tetragonal Mn3Fe (P4/mmm), (110) face by r²SCAN -> surface energy 1.96 J/m2
α-MnMoO4 (C2/m) by r2SCAN+U -> formation energy -2.05 eV/atom; vs experiment: formation enthalpy -1192 kJ/mol (298 K)
tetragonal Hg3BeSe4 (I-42m) by HSE -> calculated band gap 0.76 eV
tetragonal YIr2P (I41/amd) by GGA-PBEsol -> formation energy -1.01 eV/atom
tetragonal Ti3Mn2Cd (P4/mmm) by r²SCAN -> net magnetic moment 0.00 μB/atom
rhombohedral As3Se2 (R-3m) by r2SCAN+D4 -> volume 22.7 Å³/atom
Hf2ZrGaC (Cmcm), (011) surface by r²SCAN -> work function 3.70 eV
hexagonal molybdenum dinitride (P-6m2) by a fit to the RPA's screening (on r2SCAN's bands) -> inverse range of the screening 1.56 Å⁻¹
tetragonal Pd5AlI2 (I4/mmm) by GGA-PBEsol -> resistivity at 300 K of a square wire 8 nm wide 63.1 μΩ cm
cubic Na6CdCl8 (Fm-3m) by HSE -> highest vibration at Γ, without the longitudinal shift, in HSE06 215 cm⁻¹, strength of the strongest infrared line in HSE06 1814 km/mol per formula unit, strength per volume of all the infrared lines in HSE06 5.17 km/mol per Å³, share of the strongest infrared line in the strength of all, in HSE06 97 %, frequency of the strongest infrared line in HSE06 156 cm⁻¹
trigonal La4P2Cl3 (P-3m1) by vdW-DF-cx -> volume 27.4 Å³/atom
tetragonal Th2CN (P4/mmm) by r²SCAN -> shear modulus 88 GPa, Young's modulus 224 GPa
Li2ZnSnSe4 (Pc) by r2SCAN+rVV10 -> density 4.37 g/cm³, energy above competing phases -15 meV/atom, cohesive energy 3.33 eV/atom; vs experiment: density 4.362 g/cm³ (monoclinic, calculated from X-ray cell)
GaAlAsP (R3m) by r²SCAN -> lattice thermal conductivity along a at 300 K by the Boltzmann equation in r2SCAN 51.58 W/(m K), lattice thermal conductivity along b at 300 K by the Boltzmann equation in r2SCAN 51.58 W/(m K), lattice thermal conductivity along c at 300 K by the Boltzmann equation in r2SCAN 45.21 W/(m K), free path beyond which half of the heat is carried at 300 K by the Boltzmann equation in r2SCAN 282.0 nm, mean lattice thermal conductivity with one isotope of each element at 300 K by the Boltzmann equation in r2SCAN 50.81 W/(m K), share of the heat-carrying phonons' scattering that is by four-phonon collisions at 300 K by the Boltzmann equation in r2SCAN 8.2 %
α-yttrium pyrosilicate by HSE -> calculated least direct gap 6.49 eV, calculated band gap with spin-orbit coupling 6.48 eV
hexagonal ScPdGe (P-62m) by r²SCAN -> density 7.25 g/cm³, energy above competing phases -59 meV/atom, cohesive energy 4.98 eV/atom, states at Fermi level 0.59 per eV per atom
orthorhombic SrTb2O4 (Pnma), (001) face by r²SCAN (remark: 4f levels left out) -> ionization energy 5.37 eV
Sc3MoO6 (R-3) by r2SCAN+U -> free path beyond which half of the heat is carried at 300 K by the Boltzmann equation in r2SCAN+U 64.1 nm, share of the heat-carrying phonons' scattering that is by four-phonon collisions at 300 K by the Boltzmann equation in r2SCAN+U 2.7 %
hexagonal ZnMoN2 (P63/mmc) by HSE -> calculated least direct gap 2.37 eV, calculated band gap with spin-orbit coupling 0.98 eV
monoclinic CuMgInTe3 (Cm) by r²SCAN -> lattice thermal conductivity in its best direction at 300 K by the Boltzmann equation in r2SCAN 7.33 W/(m K)
tetragonal S12A7 (I-4) by r2SCAN0 -> formation energy -3.31 eV/atom
beta-MgMoO4 (C2/m) by r2SCAN0 -> formation energy -2.44 eV/atom; vs experiment: formation enthalpy -2.384 eV/atom (298 K)
orthorhombic SrZn2O3 (Immm) by r²SCAN -> calculated least direct gap 2.52 eV
BaMo2(PO4)3 (R-3c) by r2SCAN+U -> formation energy -2.55 eV/atom